wurtzite ZnO, C_O, q = +3, S = 1/2, C displaced into an interstitial-vacancy-like configuration
functional: HSE06
remark: rough, as an atom is too loosely held to be harmonic
C self-force constant along the softest principal axis: 3.7 eV/Å²
on-site force constant of C along the intermediate principal axis: 10.0 eV/Å²
on-site spring constant k_max of carbon in the direction of greatest stiffness: 79.8 eV/Å²